Computed values

We ran one-shot HSE06 on r²SCAN+rVV10 orbitals and geometries on a free-standing (001) film of 6 cation layers cut from polar orthorhombic (Pca21) HfO2 (polar axis c, with 1 HCl taken up on each face per 26 Å² cell, faces named by its polarization as cut) (remark: not checked against measurements; the film left that phase as it relaxed, and what it became depends on the search; rough, as the bare film leaves this phase) and found that its ΔE_ads per HCl vs. the bare slab (exothermic if negative) is -1.817 eV.